{"compound": "Ni/Si-terminated NiSi(111) with adsorbed SiCl3CH2CHCH2", "method": "RPBE//rev-vdW-DF2", "remark": "the same calculation in rev-vdW-DF2 missed its lab check", "E_ads (negative if bound) [eV]": -0.57, "E_f (vs. CH4(g), SiH4(g), HCl(g), H2(g)) [eV]": 0.56}
{"compound": "a-In–Ga–Zn–O with cation ratio In:Ga:Zn = 1:1:2", "system": "In atom (neighbours O at 2.05, 2.12, 2.16, 2.24, 2.25 and 2.33 Å; nearest metal Zn at 3.01 Å; 4.72 Å from the defect) at an O vacancy holding two H (charge +1; as H2; the missing O was bonded to 2 In and 2 Zn; nearest metals In at 2.1 Å, Zn at 2.3 Å, In at 2.6 Å, Zn at 3.0 Å and Ga at 3.4 Å)", "method": "LAK on r2SCAN geometries", "remark": "a learned potential made the glass; it may ionize in a larger cell; this form is never the stable one in HSE06", "s contribution to the local spin moment in the PAW sphere [electrons]": 0.005, "p-orbital spin population in the atom's PAW sphere [electrons]": 0.002, "d-orbital spin population in the atom's PAW sphere [electrons]": 0.000}